First-principles data

Task: estimate the HSE06 result for Cl at the C position in rhombohedral Ni3C (Cl doping level: 25%).
Answer: density of states within about 0.4 eV of the Fermi energy 0.348 states/eV per atom

Task: estimate the r2SCAN result for Cr at the Cu position (site 1 of 2) in enargite-type Cu3SbS4 (1-in-12 replacement).
Answer: density of states within about 0.4 eV of the Fermi energy 0.401 states/eV per atom